Simulation summary

formula & symmetry & system & method & remark & average electron effective mass [m_e] \\
\hline
Pb$_4$ZnS$_4$Se & Cm & - & DFT-PBEsol & - & 0.32 \\
HfZrO$_4$ (HZO) & P$\bar{4}$m2 & at 4 GPa & rev-vdW-DF2 & - & 0.87 \\
ScZnInO$_4$ & R3m & +2.25% biaxial strain in the (11-20) plane, other dimensions held & DFT-r2SCAN & - & 0.28 \\
WMoO6 & P4mm & - & LDA+U & doubtful & 0.24 \\
WMo$_3$S$_8$ & Pmm2 & +1.5% biaxial strain in the (010) plane, other dimensions held & rev-vdW-DF2 & - & 0.65 \\
YScAlN3 & Cm & +1% uniaxial strain along [010] & DFT-r2SCAN & doubtful & 0.32 \\
Al$_5$GaN$_6$ & P4/mmm & - & MS2 & - & 0.51 \\
Ge2ZrHfO6 & Pmm2 & - & DFT-PBEsol & - & 0.55 \\
zircon-type scandium phosphate & I4$_1$/amd & -1% biaxial strain in the (001) plane & rSCAN & doubtful & 2.36 \\
YCrO$_3$ (yttrium chromite) & R3c & - & revPBE & doubtful & 1.12 \\
HfZr$_2$O$_6$ & P$\bar{3}$m1 & - & rSCAN & - & 0.95 \\
TaPO$_5$ & C2/c & - & DFT-r2SCAN & - & 0.87 \\